Calculated properties

We ran DFT-r2SCAN on Y2CuZn (Fm-3m) and found that its elastic modulus c11 is 106 GPa, its elastic modulus c12 is 50.7 GPa and its elastic modulus c44 is 39.1 GPa.
When MgAgAl (No. 74) is calculated with DFT-r2SCAN, the ε′(633 nm) is -19 and the ε_2 at 633 nm is 31.
We ran DFT-HSE06 on C11H11F3N2O4S (No. 2) and found that its computed minimum direct energy gap is 3.85 eV and its computed SOC-corrected band gap is 3.84 eV.
When TaVRh2 (P4/mmm) is calculated with DFT-r2SCAN, the abs(m_spin) on V (SOC) is 1.04 μ_B.
We ran DFT-r2SCAN on BaPd5Sb2 (No. 71) and found that its Ba 5d partial density of states at the Fermi level per eV per Ba atom is 0.36, its Pd 4d partial density of states at the Fermi level per eV per Pd atom is 0.34, its Sb 5s partial density of states at the Fermi level per eV per Sb atom is 0.040 and its Sb 5p partial density of states at the Fermi level per eV per Sb atom is 0.59.
We ran DFT-r2SCAN on Sc4RhCu2Ga (No. 166) and found that its volume is 17.3 Å^3/atom.
When Hf2ZrIn (P4/mmm) is calculated with DFT-r2SCAN, the computed SOC-corrected band gap is 0.00 eV.
When HfRh4Zn2Si (No. 123) is calculated with DFT-r2SCAN, the computed electronic band gap is 0.00 eV.
When Na4Mn2(P2O7)F6 (P2/c) is calculated with r²SCAN+U, the formation energy relative to the convex hull is 0.0 meV/atom and the calculated density is 3.20 g/cm^3.
We ran DFT-r2SCAN on ZnGa3 (Pm-3m) and found that its density of states at the Fermi energy is 0.30 per eV per atom.
We ran DFT-r2SCAN on Rb3YTa2O8 (No. 164) and found that its shortest Ta–O distance is 1.80 Å, its shortest Y–O distance is 2.27 Å and its shortest Rb–O distance is 2.64 Å.
When Pt2VS6 (No. 2) is calculated with r²SCAN+rVV10, the shear modulus G is 22.9 GPa, the Young's modulus is 58.4 GPa, the Poisson's ratio σ is 0.28, the calculated density is 6.02 g/cm^3, the B is 33.5 GPa and the universal anisotropy index (5G_V/G_R + K_V/K_R − 6) is 6.0.
When Sr2CePuO6 (No. 14) is calculated with DFT-r2SCAN, the local magnetic moment on Ce is 0.06 μ_B and the local magnetic moment on Pu is 3.52 μ_B.
When Ni2Pt8Zn (No. 12) is calculated with DFT-r2SCAN, the shortest Ni–Pt distance is 2.62 Å and the shortest Pt–Zn distance is 2.68 Å.
We ran DFT-r2SCAN on Sn3O4 (P42/mbc) and found that its electron density-of-states effective mass is 0.34 m₀, its CB effective density of states at room temperature is 5e+18 cm^-3, its energy difference between the first and second conduction bands is 0.31 eV, its hole effective mass is 1.5 m₀, its hole density-of-states effective mass is 3.0 m₀ and its hole effective density of states (Nv) at room temperature is 1.3e+20 cm^-3.
When Ti2Fe2RhIrGa2 (No. 115) is calculated with DFT-r2SCAN, the net magnetic moment μ is 0.00 μ_B/atom.
We ran DFT-r2SCAN on Mg5Ag4Sn (No. 123) and found that its volume is 19.1 Å^3/atom.
We ran DFT-r2SCAN on TiCrMnAl (No. 216) and found that its d ln μ/d ln V of the magnetic moment μ is 1.21 and its B is 139 GPa.
When Sc8Ni2Ag (No. 12) is calculated with DFT-r2SCAN, the Sc 3d partial density of states at the Fermi level per eV per Sc atom is 0.78, the Ni 3d partial density of states at the Fermi level per eV per Ni atom is 0.27 and the Ag 4d partial density of states at the Fermi level per eV per Ag atom is 0.041.
We ran DFT-r2SCAN on AuPa(PO4)2 (C2/m) and found that its average QTAIM charge of Au is 0.54 e, its average QTAIM charge of Pa is 3.18 e, its average QTAIM charge of P is 3.89 e and its average QTAIM charge of O is -1.44 e.
When La2AuGa (No. 38) is calculated with DFT-r2SCAN, the elastic modulus c11 is 85.8 GPa, the elastic modulus c12 is 54.7 GPa, the elastic modulus c13 is 38.5 GPa, the elastic modulus c22 is 67.7 GPa, the elastic modulus c23 is 49.6 GPa and the elastic modulus c33 is 74.6 GPa.
When lautarite Ca(IO3)2 (P21/c) is calculated with DFT-r2SCAN, the computed minimum direct band gap with spin-orbit coupling is 4.10 eV.
We ran DFT-HSE06 on Li3ReO4 (No. 13) and found that its computed minimum direct energy gap is 1.31 eV, its computed SOC-corrected band gap is 0.97 eV and its computed minimum direct band gap with spin-orbit coupling is 1.13 eV.
We ran r²SCAN+rVV10 on CeTe4Br6 (No. 12) and found that its ΔH_f is -0.87 eV atom⁻¹.